Ba<sub>4</sub>MgIn (P4/mmm), (110) slab, 6.0 Å thin film
functional: r²SCAN+SOC
remark: doubtful
electronic density of states near the Fermi level (within about 0.2 eV): 1.139 states/eV per atom

SrFeN<sub>2</sub> (P2<sub>1</sub>/c), (110) slab, 8.8 Å thin film
functional: N12
electronic density of states near the Fermi level (within about 0.2 eV): 0.607 states/eV per atom

CaNbO3 (Pnma), (001) surface, 10.9 Å film
functional: PBEsol
electronic density of states near the Fermi level (within about 0.2 eV): 0.331 states/eV per atom

HfPd<sub>2</sub>Cu, film, in (100) orientation,, film thickness ca. 8 Å, Miller indices {110} in the underlying tetragonal lattice, Li substitution at the outermost Cu positions
functional: PBEsol
electronic density of states near the Fermi level (within about 0.2 eV): 0.801 states/eV per atom

MgSc3In2 (P4/mmm), (110) surface, 10.0 Å film
functional: r2SCAN
electronic density of states near the Fermi level (within about 0.2 eV): 0.941 states/eV per atom

Pr<sub>2</sub>NBi (P4/nmm)
functional: PBEsol
electronic density of states near the Fermi level (within about 0.2 eV): 3.612 states/eV per atom
degree of spin polarisation around E<sub>F</sub>: 97.98 %
largest atomic spin magnetic moment: 1.835 μB

Y<sub>3</sub>Rh<sub>2</sub>NiIn<sub>3</sub> (P-62m), (10-10) slab, 19.3 Å thin film
functional: HSE06
electronic density of states near the Fermi level (within about 0.2 eV): 0.492 states/eV per atom

LuHCl (R-3m)
functional: HSE06+D3(BJ)
electronic density of states near the Fermi level (within about 0.2 eV): 0.114 states/eV per atom

CaLa<sub>4</sub>Te<sub>5</sub> (I4/mmm)
functional: PBEsol
electronic density of states near the Fermi level (within about 0.2 eV): 0.585 states/eV per atom
shear modulus (VRH average): 25.76 GPa
aggregate Young's modulus Y (VRH): 67.20 GPa
single-crystal elastic constant C11: 94.26 GPa
single-crystal elastic constant C12: 67.23 GPa
single-crystal elastic constant C13: 12.89 GPa

Ca2Zn3Ge (Pmc21), (110) surface, 7.6 Å film
functional: HSE06
electronic density of states near the Fermi level (within about 0.2 eV): 0.443 states/eV per atom

CuAuO<sub>2</sub> (P6<sub>3</sub>/mmc)
functional: optPBE-vdW
electronic density of states near the Fermi level (within about 0.2 eV): 0.790 states/eV per atom
degree of spin polarisation around E<sub>F</sub>: 9.35 %
largest atomic spin magnetic moment: 0.524 μB

Pu<sub>2</sub>Ni<sub>2</sub>Sn (P4/mbm), (100) slab, 7.0 Å thin film
functional: LDA
remark: not the ground state
electronic density of states near the Fermi level (within about 0.2 eV): 3.593 states/eV per atom
degree of spin polarisation around E<sub>F</sub>: 88.25 %
largest atomic spin magnetic moment: 4.936 μB

HfZr<sub>2</sub>Ga<sub>2</sub> (P4/mbm)
functional: LDA
electronic density of states near the Fermi level (within about 0.2 eV): 1.121 states/eV per atom

Ta<sub>4</sub>MoC<sub>4</sub> (I4/m), (100) slab, 3.5 Å thin film
functional: r2SCAN
electronic density of states near the Fermi level (within about 0.2 eV): 0.740 states/eV per atom

TiPd<sub>8</sub> (I4/mmm), (001) slab, 7.7 Å thin film
functional: MS-PBEl
electronic density of states near the Fermi level (within about 0.2 eV): 0.949 states/eV per atom

LaFe (R-3m), (11-20) slab, 5.9 Å thin film
functional: HSE06
electronic density of states near the Fermi level (within about 0.2 eV): 0.606 states/eV per atom
degree of spin polarisation around E<sub>F</sub>: -24.61 %